Task: estimate the DFT-r2SCAN result for Y2PdGa (space group Fm-3m).
Answer: a-axis lattice constant 7.088 Å

Q: What does rVV10 give for Ba₂ZnO₃ (space group C2/c) (remark: doubtful: it includes the strain energy of another functional's geometry)?
A: The enthalpy of formation is -2.45 eV per atom.

Q: What does DFT (LDA) give for the (11-20) surface of LaNiCu2 (space group R3m) (4.1 Å film) (remark: doubtful: it includes the strain energy of another functional's geometry)?
A: The surface energy γ is 1.57 J m-2.

Task: estimate the v2-sregTM result for the (100) face of HfTiCu (space group P4/nmm) (film thickness 7.6 Å).
Answer: density of states N(E) averaged over approximately E_F ± 0.2 eV 1.087 states/eV per atom

Task: estimate the r²SCAN+SOC result for the (010) face of Sr₂Pt₂In (space group C2/c) (film thickness 8.9 Å) (remark: doubtful: it includes the strain energy of another functional's geometry).
Answer: surface energy γ 1.01 J m-2

Q: What does DFT-HSE06 give for the neutral Alᵢ defect in In₂GaAl₃Sb₆ (space group P4̄m2) (24 atoms per supercell)?
A: The calculated energy gap between occupied and unoccupied states is 0.000 eV.

Task: estimate the DFT-r2SCAN result for the Ag_Ti defect (site 5 of 5) in ordered Zr₀.₃₇₅Ti₀.₆₂₅Si (space group Pm) (doped with 20% silver).
Answer: density of states N(E) averaged over approximately E_F ± 0.4 eV 0.478 states/eV per atom

Task: estimate the DD-RSH-CAM result for the S_O defect (site 2 of 3) in double perovskite Sr₂ScNbO₆ (space group P2₁/c) (1-in-24 replacement) (remark: doubtful: the cell may not be fully relaxed).
Answer: calculated maximum bandgap in the neighbourhood of the Fermi energy 4.951 eV and calculated energy gap between occupied and unoccupied states 4.951 eV

Q: What does PET-OMat-S (machine-learned potential) give for the (100) face of MnGaAl₂ (space group I4/mmm) (film thickness 3.7 Å)?
A: The surface energy γ is 1.21 J m-2.

Q: What does DFT-HSE06 give for La2AsBi (space group R-3m)?
A: The calculated energy gap is 0.00 eV.

Q: What does DFT-r2SCAN give for the (100) face of Sc₂Ti₂Sn₂O (space group I4/mmm) (film thickness 10.3 Å)?
A: The ⟨d_NN⟩ is 2.360 Å, the vertical distance between the film's topmost and bottommost nuclei is 8.549 Å and the min. internuclear distance is 1.987 Å.

Q: What does DFT-HSE06 give for the (110) face of Mg₃Sc₄Hf (space group P4/mmm) (film thickness 9.1 Å) (remark: doubtful: it includes the strain energy of another functional's geometry)?
A: The surface energy γ is 1.19 J m-2.

Task: estimate the DFT-PBEsol result for an isolated sheet of antimony(III) sulfide (Sb₂S₃).
Answer: a-axis lattice constant 3.808 Å, b 10.74 Å, ⟨d_NN⟩ 2.510 Å, thickness d from the bottommost to the topmost atom 4.960 Å and mean nearest-neighbor distance d_NN(S) 2.523 Å

Q: What does DFT-r2SCAN give for In₅PAs₂Sb₂ (space group Imm2)?
A: The a-axis lattice constant is 4.417 Å, the b is 22.06 Å, the c lattice constant is 6.245 Å, the calculated density is 5.449 g cm⁻³, the ⟨d_NN⟩ is 2.651 Å and the min. internuclear distance is 2.573 Å.

Q: What does SCAN give for the neutral Bi_Pt defect in Hf₂Pt₂InBi (space group I4̄2d) (24 atoms per supercell, pure elements as reference) (remark: doubtful: it includes the strain energy of another functional's geometry)?
A: The formation energy E_f is 6.73 eV.

Task: estimate the DFT-HSE06 result for the (112̄0) face of SrPdSb (space group P6₃/mmc) (film thickness 6.7 Å).
Answer: density of states N(E) averaged over approximately E_F ± 0.4 eV 0.651 states/eV per atom

Q: What does SCAN+rVV10 give for the (100) face of CaNiGe (space group P4/nmm) (film thickness 6.2 Å) (remark: doubtful: it includes the strain energy of another functional's geometry)?
A: The surface energy γ is 1.09 J m-2.

Task: estimate the DFT-PBEsol result for the (110) face of V₃Se₄ (space group C2/m) (film thickness 16.0 Å) (remark: not the ground state).
Answer: surface energy γ 0.94 J m-2

Q: What does DFT-PBEsol give for the Ga_B defect in CaPdNi₃B (space group P6/mmm) (1-in-6 replacement)?
A: The ΔE_sub is 1.54 eV.

Q: What does DFT-r2SCAN give for the Ta_V defect in a sheet of HfZrVS₆ (1-in-4 replacement)?
A: The total spin moment m_s of the cell is 4 μ_B and the largest atomic spin magnetic moment is 1.312 μ_B.

Task: estimate the DFT-HSE06 result for the neutral Au_Rh defect in AuRhO₂ (space group P6₃/mmc) (32 atoms per supercell).
Answer: calculated maximum bandgap in the neighbourhood of the Fermi energy 0.767 eV, calculated energy gap between occupied and unoccupied states 0.767 eV, total spin moment m_s of the cell 2 μ_B and largest atomic spin magnetic moment 0.899 μ_B

Q: What does DFT-PBEsol give for Ca₃Cu₃Zn₈ (space group C2/m)?
A: The density of states N(E) averaged over approximately E_F ± 0.4 eV is 0.422 states/eV per atom.

Task: estimate the DFT-HSE06 result for Sn substituting for Al (site 1 of 5) in In2Al5As6Sb (space group Cm) (1 in 10).
Answer: ΔE_sub 1.89 eV

Q: What does DFT-r2SCAN give for the Cd_Pd defect (next to 2 Al, 7 Pd and 4 Sc) in Sc₂Pd₅Al (space group Pbam) (1-in-20 replacement)?
A: The density of states N(E) averaged over approximately E_F ± 0.4 eV is 0.519 states/eV per atom.